At the r2SCAN+rVV10 level, Mn₂CoO₆ (space group C2/m, monoclinic) (remark: not the ground state) shows a mean separation ⟨d⟩ between oxygen and its 3 closest neighbors of 1.887 angstrom.